formula & symmetry & system & method & result \\
\hline
Mo$_{4}$TiNb & Cmm2, #35 & - & DFT-PBEsol & density of electronic states g(E) within roughly 0.2 eV on either side of the Fermi level 0.829 states/eV per atom; polycrystalline shear modulus in the Voigt-Reuss-Hill approximation 86.22 GPa; VRH-averaged elastic modulus E 229.9 GPa; Poisson's ratio (Hill) 0.333; polycrystalline longitudinal sound velocity 6.097 km/s; S-wave velocity of the polycrystalline material 3.051 km/s \\
velikite (SnHgCu$_{2}$S$_{4}$) & - & (001) in-plane biaxial strain of +1.5%, no out-of-plane cell relaxation & MACE-MPA-0 (machine-learned potential) & strain energy per atom 3.848 meV per atom; average in-plane normal stress (+ tensile, − compressive) 1.809 GPa \\